* NbW4CrN6 (space group P-6m2): PBEsol (remark: not the ground state) lattice constant a 2.846 Å, lattice constant c 16.85 Å
* Sr6GeN2 (space group C2/m, no. 12): r2SCAN lattice constant a 13.45 Å, lattice constant b 5.334 Å, lattice constant c 9.414 Å, density 3.649 g/cm³, mean distance to the nearest neighbour 2.626 Å, β of the conventional cell 122.4 °
* Zn3Cd2MgSe6 (space group Cm, no. 8), Au(Cd) center (site 2 of 2), on 1 of 6 sublattice sites: r2SCAN lattice constant a 15.43 Å, lattice constant b 4.084 Å, lattice constant c 9.892 Å, mean distance from the doped site to its 4 nearest neighbours 2.592 Å, change in volume per atom -0.731 %
* AlGa6InSb8 (space group P1, no. 1): r2SCAN lattice constant a 4.380 Å, lattice constant b 7.581 Å, lattice constant c 15.16 Å
* ZrS2I2 (space group P-1, no. 2): HSE06+D3 lattice constant a 7.169 Å, lattice constant b 7.186 Å, lattice constant c 8.020 Å, density 4.279 g/cm³, mean distance to the nearest neighbour 2.509 Å, mean spacing of the layers 7.044 Å
* MnHgC4N4Se4 (space group P1), P substituting for Se, 1 in 8: r2SCAN lattice constant a 4.818 Å, lattice constant b 8.438 Å, lattice constant c 8.473 Å, mean distance from the doped site to its nearest neighbour 1.734 Å, change in volume per atom -0.101 %
* TlRbC2O6 (space group R-3, no. 148): HSE06 lattice constant a 5.058 Å, lattice constant c 20.17 Å
* B1 magnesia, Ge(Mg) center, on 1 of 27 sublattice sites: r2SCAN lattice constant a 4.231 Å, mean distance from the doped site to its 6 nearest neighbours 2.234 Å, change in volume per atom 1.905 %